Calculated properties

Q: What does HSE06 give for Ta2TiW3Mo10 in Pmmm (remark: doubtful: it includes the strain energy of another functional's geometry)?
A: The excess enthalpy over a mechanical mixture of P42/mmc TaW2Mo5 and P42/mmc TaTi2Mo5 is -33.51 meV atom⁻¹.

Task: estimate the PBEsol result for UCo in I213.
Answer: calculated electronic gap between occupied and empty levels 0.000 eV

Q: What does PBEsol give for CoPt3Ni2Al5Cd in P1 (far configuration) (remark: not the ground state)?
A: The density of states within about 0.4 eV of the Fermi energy is 0.453 states/eV per atom, the DOS spin polarization near EF is -8.49 %, the total magnetic moment per cell is 1.727 μ_B and the maximum site-projected spin moment is 0.888 μ_B.

Task: estimate the r2SCAN result for the V5Se4 (101) surface in I4/m (12.3-Å-thick slab) (remark: doubtful: the cells may differ in a second way, such as a distortion that only some of them made, so their differences needn't come from the stated change).
Answer: specific surface energy 1.25 J m⁻²

Task: estimate the AM05 result for Pd substituting for Cu in BaCu2Al3 in P6/mmm (1 in 12).
Answer: density of states within about 0.4 eV of the Fermi energy 0.385 states/eV per atom

Q: What does PBEsol give for a Ti-for-Ta substitution (5-fold site) in KTO (KTaO3) in C2/m (25% Ti-doped)?
A: The total magnetic moment per cell is 1 μ_B and the maximum site-projected spin moment is 0.212 μ_B.

Q: What does r²SCAN+D3(BJ)+SOC give for the (110) surface of HfZr2C3 in I4/mmm (9.3 Å film)?
A: The density of states within about 0.2 eV of the Fermi energy is 0.148 states/eV per atom.

Task: estimate the PBEsol result for V3Cr5 in Im-3m.
Answer: density of states within about 0.4 eV of the Fermi energy 0.762 states/eV per atom

Q: What does r2SCAN give for Zr2Ta4Mo2Si3Ge in C2?
A: The ρ_calc is 10.48 g/cm³, the mean nearest-neighbour (NN) spacing is 2.610 Å, the unit-cell edge length a is 8.828 Å, the b-axis lattice constant is 8.765 Å, the cell length c is 5.138 Å and the lattice parameter β (conventional cell) is 90.01 deg.

Task: estimate the WC result for the Rb2PdH4 (100) surface in P42/mnm (14.5-Å-thick slab).
Answer: E_vac − E_CBM 1.41 eV

Q: What does HSEsol give for Rb2AsOF5 in I4mm?
A: The calculated maximum bandgap in the neighbourhood of the Fermi energy is 5.484 eV and the calculated electronic gap between occupied and empty levels is 5.484 eV.

Q: What does r2SCAN give for MoCo3SiGe3 in P1?
A: The calculated band gap Eg is 0.00 eV.

Q: What does HISS+SOC give for neutral Sb on the P site in GaAl2PSb2 in Cm (supercell size: 30 atoms) (remark: doubtful: the k-points may have missed a band edge, or a crossing of bands)?
A: The calculated maximum bandgap in the neighbourhood of the Fermi energy is 1.631 eV and the calculated electronic gap between occupied and empty levels is 1.631 eV.

Task: estimate the LDA result for Ce substituting for Ti in 1T-TiS2 in P-3m1 (1 in 9) (remark: doubtful: it includes the strain energy of another functional's geometry).
Answer: ΔE_sub 0.21 eV

Task: estimate the optB88-vdW result for a Lu-for-Zr substitution in L12 zirconium trialuminide in Pm-3m (substituted fraction x = 1/8).
Answer: density of states within about 0.4 eV of the Fermi energy 0.413 states/eV per atom

Q: What does r²SCAN+rVV10 give for the Sc2IrAl (110) surface in P4/mmm (11.6-Å-thick slab)?
A: The density of states within about 0.2 eV of the Fermi energy is 0.555 states/eV per atom.

Task: estimate the r2SCAN result for an Au-for-Co substitution in BaCoGa4 in Pmma (substituted fraction x = 1/4).
Answer: ΔE_sub -0.15 eV

Q: What does PBEsol give for a Se-for-S substitution in a sheet of InBiS (substituted fraction x = 1/12)?
A: The ΔE_sub is 0.09 eV.

Q: What does HSE06 give for SrBiBS4 in C2/m?
A: The calculated minimum direct energy gap is 2.656 eV and the hole effective mass (harmonic mean over directions) is 0.604 mₑ.

Q: What does vdW-DF-cx give for a neutral Si vacancy (next to 8 Mo and 2 Si) in TaVMo8Si6 in C2 (32-atom cell, from the pure elements) (remark: doubtful: it includes the strain energy of another functional's geometry)?
A: The formation energy E_f is 2.46 eV.

Q: What does PBEsol give for a W-for-Bi substitution in PtBiSe in P213 (substituted fraction x = 1/8)?
A: The density of states within about 0.4 eV of the Fermi energy is 0.450 states/eV per atom.

Q: What does SOGGA give for the Mo2Co3Si4 (010) surface in Imm2 (17.3-Å-thick slab)?
A: The vacuum work function is 4.57 eV.

Q: What does HSE12s give for PdAu2In in I-4m2?
A: The density of states within about 0.4 eV of the Fermi energy is 0.268 states/eV per atom.

Q: What does r2SCAN give for the (11-20) facet of vanadium aluminum carbide (V2AlC) in R3m (7.2-Å-thick slab)?
A: The specific surface energy is 2.97 J m⁻².

Q: What does PBEsol give for a P-for-Se substitution in Cr2AuSe4 in Fd-3m (12.5% P-doped)?
A: The density of states within about 0.4 eV of the Fermi energy is 0.452 states/eV per atom, the DOS spin polarization near EF is 52.52 %, the total magnetic moment per cell is 9.885 μ_B and the maximum site-projected spin moment is 2.714 μ_B.

Q: What does PET-OMat-S (machine-learned potential) give for neutral Ge on the Fe site in Mg2FeRh4Ge in P4/mmm (32-atom cell, μi = μi(pure element))?
A: The formation energy E_f is -1.43 eV.

Q: What does HSE06 give for the Ca2CdSb2 (001) surface in Pnma (8.7-Å-thick slab)?
A: The ionisation energy is 3.47 eV.

Q: What does MN15-L give for ZnPb3S4 in Pm-3m?
A: The density of states within about 0.4 eV of the Fermi energy is 0.122 states/eV per atom.

Q: What does PBEsol give for Si substituting for O (next to 2 Sc and 1 Ta) in wolframite-type ScTaO4 in P2/c (1 in 16)?
A: The unit-cell edge length a is 4.784 Å, the b-axis lattice constant is 5.887 Å, the cell length c is 5.158 Å, the average of the 3 shortest interatomic distances from the doping site is 2.264 Å and the atomic volume change ΔΩ/Ω0 is 4.630 %.

Task: estimate the PBEsol result for RbK2Br3 in P1.
Answer: B0 15 GPa

Experimentally, the (111) surface of Pd (Fm-3m) has a work function of 5.16 eV (single crystal, (111) face).
Q: What does optB88-vdW give for the (111) surface of Pd in Fm-3m (4.5 Å film)?
A: The vacuum work function is 5.36 eV.

Task: estimate the PBEsol result for a P-for-S substitution (next to 4 Zn) in MgZn5S3Te3 in P3m1 (substituted fraction x = 1/9).
Answer: calculated maximum bandgap in the neighbourhood of the Fermi energy 1.005 eV and calculated electronic gap between occupied and empty levels 0.000 eV